Simulation summary

Crystal & Symmetry & Functional & Cell volume per atom [Å³/atom] \\
\hline
UCu2P2 & P-3m1 & r²SCAN & 16.9 \\